First-principles data

Compound  Space group  Case  Theory  Remark  Result
ZrCuSiAs  P4/nmm, no. 129  at a (001) biaxial strain of +2%, indices referred to the ordered structure's axes  LDA  -  N(E) within ~0.4 eV of E_F 0.209 states/eV per atom
Ta2Nb3CN4  P3m1  Si substituting for C, 1 in 4  r2SCAN  -  N(E) within ~0.4 eV of E_F 0.303 states/eV per atom
ordered V₂CoNiSi₁.₅Ge₀.₅  Fmm2, no. 42  -  BLYP  doubtful  N(E) within ~0.4 eV of E_F 0.694 states/eV per atom; degree of spin polarisation around E_F 58.42 %
SrZn₃Cu₂  P6/mmm, no. 191  -  PW91  -  N(E) within ~0.4 eV of E_F 0.474 states/eV per atom
ordered W₀.₅Mo₀.₅N  P3m1, no. 156  -  optB88-vdW  -  N(E) within ~0.4 eV of E_F 0.394 states/eV per atom
B2 TaMo  -  -  LDA  -  N(E) within ~0.4 eV of E_F 0.661 states/eV per atom
TaMoCo₄  F4̄3m, no. 216  -  PBEsol  -  N(E) within ~0.4 eV of E_F 1.621 states/eV per atom
RuNiSi₄  P4/mmm, no. 123  neutral vacant nickel site, 24-atom host supercell  PBE  -  N(E) within ~0.4 eV of E_F 0.396 states/eV per atom